Formula, Space group, Functional, Result, observed
Sn12Cd6Mg6P23I, "P1, #1", HSEsol, atomic volume 25 A^3/atom, -
Ga2Nd2SrO7, "P4_2/mnm, #136", r²SCAN, ΔHf -3.0 eV/atom, -
Au2SiS3, "Cmce, #64", r2SCAN+rVV10, atomic volume 25 A^3/atom, -
SrCaCoAlO5, P212121, r²SCAN, atomic volume 12 A^3/atom, -
LiTaO3, Pnma, HSE, calculated smallest direct gap 4.27 eV, LiTaO3 (R3c): smallest direct gap = 4.9 eV (298 K)
Al5Ir5Ba, "P4/nmm, #129", r2SCAN+rVV10, atomic volume 16 A^3/atom, -
Nb3Ag, Pm-3n, r²SCAN, atomic volume 18 A^3/atom, -
W2Zr5Y4C8, "C2/m, #12", r²SCAN, atomic volume 16 A^3/atom, -
ZrSc3P4, "P6_3/mmc, #194", r²SCAN, D_calc 3.89 g cm⁻³; energy above the convex hull of competing phases 43 meV per atom; E_coh 5.55 eV/atom; Fermi-level density of states 0.34 per eV per atom, -
AlTc2Mo2Ti2, "R-3m, #166", r²SCAN, bulk elastic modulus 189 GPa, -
AlZn2SiPSe4, "I-4, #82", r²SCAN, shear modulus μ 32 GPa; elastic modulus (E) 81 GPa, -
Zr3Hf4SbO16, "P1, #1", r²SCAN, ΔHf -3.4 eV/atom, -